Ba₄IrSn (C2/c, #15) by r²SCAN → field gradient Vzz (Ir) -19.9 ×10²¹ V/m², field gradient's asymmetry (Ir) 0.08, quadrupole coupling size (Ir) 392 MHz, highest NQR line (Ir) 196 MHz
Mo₂Te₆W (P3m1, #156), p-type transport by r2SCAN+SOC (remark: The undoped crystal's own electrons and holes change the coefficient by 10 μV/K or more up to 10¹⁸ per cm³ at 600 K and up to 10¹⁹ at 900 K, and the second set's often at heavier doping and lower temperature too. Those values hang on the gap, and on giving electrons and holes the same relaxation time. r2SCAN usually makes a gap too narrow. HSE06 gives these bands a gap of 0.87 eV) → highest power factor over relaxation time (300 K) 4.0 ×10¹⁰ W/(m K² s), highest power factor over relaxation time (600 K) 13 ×10¹⁰ W/(m K² s), highest power factor over relaxation time (900 K) 25 ×10¹⁰ W/(m K² s)
sodium lanthanum double sulfate (P-1, #2), CB electrons by HSE06+SOC (remark: The electrons are so heavy that they may hop rather than move in bands, which the calculation assumes) → highest power factor over relaxation time (300 K) 2.2 ×10¹⁰ W/(m K² s), highest power factor over relaxation time (600 K) 1.6 ×10¹⁰ W/(m K² s), highest power factor over relaxation time (900 K) 1.3 ×10¹⁰ W/(m K² s)
Ca₄O₉Ta₂ (P-3c1, #165), p-type transport by r2SCAN+SOC (remark: The holes are so heavy that they may hop rather than move in bands, which the calculation assumes) → highest power factor over relaxation time (900 K) 3.7 ×10¹⁰ W/(m K² s)
FePtSb₄ (P2/m, #10) by r²SCAN → field gradient Vzz (Pt) 12.8 ×10²¹ V/m², field gradient's asymmetry (Pt) 0.46
LaCeHgO2 (I4mm) by r²SCAN → quadrupole coupling size (Hg) 381 MHz, highest NQR line (Hg) 190 MHz, field gradient Vzz (O) 0.58 ×10²¹ V/m², quadrupole coupling size (O) 0.360 MHz, highest NQR line (O) 0.101 MHz
ordered Ni₃Ga₀.₅Al₀.₅ (P4/mmm, #123) by r2SCAN+SOC → magnetic anisotropy constant -0.0076 MJ/m³, magnetic anisotropy energy -0.0007 meV per magnetic atom
Ba₄Nb₂O₁₂Te (R3m, #160), Ti substituting for Nb (Ti_Nb), Wyckoff 3a (0, 0, 0.29), at the chemical potential limit that most favors the defect by r2SCAN with HSE06 band edges → formation energy with Fermi level at valence band top (charge 0) 1.37 eV, formation energy with Fermi level at valence band top (charge -1) 2.30 eV
CoO₁₄S₂Sm₂Te₂ (P-1, #2), calculated at 300 K by r2SCAN+U → median free path (heat carriers) 22 nm, median speed (heat carriers) 2.3 km/s, median lifetime (heat carriers) 8.7 ps
GeIrMg₄ (C2/c, #15) by r²SCAN → field gradient Vzz (Ir) -45.4 ×10²¹ V/m², field gradient's asymmetry (Ir) 0.09, quadrupole coupling size (Ir) 896 MHz, highest NQR line (Ir) 448 MHz
AlAuC₂Ti₄ (P-6m2, #187) by r²SCAN → field gradient Vzz (Au) -28.6 ×10²¹ V/m², field gradient's asymmetry (Au) 0.00, quadrupole coupling size (Au) 379 MHz, highest NQR line (Au) 189 MHz
AmCl₆Cs₂ (I4/mmm, #139) by r2SCAN+rVV10 → electron mass (along c) 4.8 m_e
Li₃Rh₂S₆U (C2/m, #12) by r2SCAN shifted to the HSE06 gap → direct absorption at 589 nm 4.2 per μm
barium silicide (P4₃32, #212) by r²SCAN → rms displacement along one axis at 0 K (Ba) 0.040 Å, rms displacement along one axis at 0 K (Si) 0.053 Å
Au₂Pd₅Zn₂ (C2/m, #12) by r²SCAN → field gradient Vzz (Au) -8.86 ×10²¹ V/m², field gradient's asymmetry (Au) 0.93, quadrupole coupling size (Au) 117 MHz, highest NQR line (Au) 66.6 MHz
Co₂Ga₃Y (Cmcm, #63) by r2SCAN+SOC → orbital moments (spins along a, Co) 0.061 μB